Calculated properties

Task: estimate the r2SCAN+rVV10 result for a (001)-oriented SrRuO₃/P4mm-BaTiO₃/SrRuO₃ heterostructure with SrO-terminated electrodes under short-circuit boundary conditions (t_FE = 17 cation layers, TiO₂-terminated, film strain ε_xx = ε_yy = -3%, cubic perovskite SrRuO₃ strained to the FE lattice, sharp interfaces, single domain, layer index starting at the interface at the tail of P) (remark: not checked against measurements).
Answer: density of states at the Fermi level in cation plane 1 0.0052 per eV per cation, density of states at the Fermi level in cation plane 2 0.00050 per eV per cation, density of states at the Fermi level in cation plane 3 3.1e-05 per eV per cation, density of states at the Fermi level in cation plane 4 2.5e-06 per eV per cation, density of states at the Fermi level in cation plane 5 7.6e-07 per eV per cation and density of states at the Fermi level in cation plane 6 3.4e-08 per eV per cation

Task: estimate the r2SCAN+rVV10 result for a shorted capacitor of tetragonal (P4mm) BaTiO3 (001) between Al(001) electrodes (16 cation planes thick, ending in TiO2 below and BaO above, fcc Al strained to fit the film, abrupt single-domain model, polarized away from the top interface, planes counted from the interface that the polarization points away from) (remark: not checked against measurements; an electrode reconstructed).
Answer: density of states at the Fermi level in cation plane 1 0.020 per eV per cation, density of states at the Fermi level in cation plane 2 0.58 per eV per cation, density of states at the Fermi level in cation plane 3 0.0060 per eV per cation, density of states at the Fermi level in cation plane 4 0.40 per eV per cation, density of states at the Fermi level in cation plane 5 0.0046 per eV per cation and density of states at the Fermi level in cation plane 6 0.34 per eV per cation